We ran r2SCAN+rVV10 shifted to the HSE06 gap on monoclinic C7H7N3O in P2_1/c, monoclinic and found that its refractive index at long wavelengths is 1.82, its electronic permittivity is 3.30, its refractive index at 589 nm is 1.87, its birefringence at long wavelengths is 0.424, its birefringence at 589 nm is 0.483 and its Abbe number is 20.
When rhombohedral La3YSe6 in R-3, rhombohedral is calculated with r2SCAN+rVV10, the volume is 32 Å³ per atom.
When monoclinic Ba2Np3Se8 in C2/m, monoclinic is calculated with hybrid DFT (HSE06), the computed band gap is 1.9 eV.
We ran DFT (r2SCAN) on rhombohedral Ba2Pd5Zn12 in R-3m, rhombohedral and found that its nearest neighbours (Pd–Zn) is 2.58 Å and its nearest neighbours (Ba–Pd) is 3.21 Å.